| formula | system | functional | remark | log10 of the reaction probability per collision from the gas (300 °C, if the layer doesn't block it) |
|---|---|---|---|---|
| reaction Ru(C2H5)Cp(CO)2* → Ru(cyclo[CCHCHCHCH])(C2H5)(CO)2* + H* on Ru(0001) precovered with 10.1 O per nm² | 1.59 nm² surface supercell | harmonic transition-state theory on optB88-vdW//rev-vdW-DF2 | the same calculation in rev-vdW-DF2 missed its lab check on clean surfaces' barriers; any barrier to entering the layer is left out; may be too fast, as any rise to the separated fragments isn't counted | -3.6 |
| decomposition of surface-bound Si$_2$H$_6$ to surface-bound SiH$_3$SiH$_2$ and H on Mo(110) with 8.9 coadsorbed Cl atoms per nm² | 1.12 nm² surface supercell | harmonic transition-state theory on r2SCAN+rVV10//rev-vdW-DF2 | the same calculation in rev-vdW-DF2 missed its lab check on clean surfaces' barriers; the layer rearranges into a higher form than its reference, and a lower one may exist; the barrier may be far too high, as the top wasn't joined to the reactant; getting through the layer probably has a higher barrier; no saddle, as the path falls straight to the products | -6.2 |